| crystal | space group | case | theory | result |
|---|---|---|---|---|
| cubic lithium antimonide | - | [110], [001] shear strain component = +3.6% | r²SCAN+D3(BJ) | energy relative to the unstrained cell 3.817 meV/atom; shear stress 2.007 GPa |
| BaAsF | Cmcm | -2% biaxial strain in the (001) plane | PET-MAD-S 1.6 (machine-learned potential) | energy relative to the unstrained cell 6.091 meV/atom; mean in-plane stress, positive in tension -2.140 GPa |